First-principles data

Calculations on the reaction Co(CO)(NO)* → Co(CO)* + NO* on Al/Co-terminated CoAl(110) with rev-vdW-DF2 (remark: the saddle has no imaginary mode on a rigid slab) yield a length of the breaking Co-O bond in the transition state of 2.58 Å, a total net Bader charge of the adsorbed species in the TS geometry of -1.48 e and an E_ZPE(TS) − E_ZPE(IS) of -0.04 eV. With rev-vdW-DF2, we obtain for the reaction CoCp(CO)* → Co(Cp)* + CO* on Co(0001) (remark: the saddle has no imaginary mode on a rigid slab; the barrier may be far too high, as the path may not begin at the reactant's lowest pose; an earlier saddle may be higher) a length of the breaking Co-O bond in the transition state of 2.90 Å, a total net Bader charge of the adsorbed species in the TS geometry of -0.81 e and an E_ZPE(TS) − E_ZPE(IS) of -0.16 eV.